| Crystal | Space group | Case | Functional | Result |
|---|---|---|---|---|
| Co2PtNi | P4/mmm | neutral Co-on-Ni antisite, 32-atom cell | PBEsol | average outward breathing displacement of the defect's nearest neighbours -0.005 angstrom; maximum change in position of a host atom 0.009 angstrom |
| LaScTa2O8 | No. 3 | - | MS1 | volume per atom 13.0 Å3/atom |